Simulation summary

[r2SCAN+rVV10] AsBr₃Cl₃Cs₃ in R3c, No. 161: magnetization M = 0.0 Bohr magnetons per atom
[DFT-HSE06] SrB2O3F2 in P31m: magnetization M = 0.0 Bohr magnetons per atom
[DFT-PBE] Ge₂MgSm₂ in P4/mbm, No. 127 (remark: 4f moments left out): magnetization M = 0.0 Bohr magnetons per atom
[r2SCAN+U+rVV10] Co2TeO6 in P42/mnm: magnetization M = 0.0 Bohr magnetons per atom
[rev-vdW-DF2] AsBiSnTe in P2₁/m, No. 11: magnetization M = 0.0 Bohr magnetons per atom
[r2SCAN+rVV10] β-HNaO₄S: magnetization M = 0.0 Bohr magnetons per atom
[DFT-PBE] C₄Mo₃U in Pm-3n, No. 223: magnetization M = 0.0 Bohr magnetons per atom
[DFT-HSE06] BiF₄Li in Pmmn, No. 59: magnetization M = 0.0 Bohr magnetons per atom
[DFT-r2SCAN] NaBe2B in Fm-3m: magnetization M = 0.0 Bohr magnetons per atom
[DFT-r2SCAN] CaIrSi₃ in I4mm, No. 107: magnetization M = 0.0 Bohr magnetons per atom
[r2SCAN+rVV10] Cl₂Hg₃S in P-1, No. 2: magnetization M = 0.0 Bohr magnetons per atom
[r2SCANh] BaBiFO₂ in Pmma, No. 51: magnetization M = 0.0 Bohr magnetons per atom